Simulation summary

crystal	symmetry	system	functional	result
DyFeTc	Imma	-	DFT-r2SCAN	atomic volume 17.4 A^3/atom
N4ScZr3	Pm-3m	fluorine interstitial (F_{i})	DFT-r2SCAN	E_b of one added F atom 0.43 eV; relaxation volume of one F interstitial 11.5 Å3; difference in total cell magnetic moment (with minus without one interstitial F atom) 0.00 μ_B
Ni3O6Tl	C2/m	-	DFT-r2SCAN	largest local moment 0.82 μ_B; magnetic polarization J 0.00 T; energy by which FM order is favored over the best competing order -11 meV per magnetic atom
cinnabar-type mercury(II) selenide	-	phosphorus-on-selenium substitution (P_{Se})	the study of a defect (r2SCAN+rVV10, against HSE06's band edges)	mid-gap defect formation energy in the most favourable chemical-potential limit 0.74 eV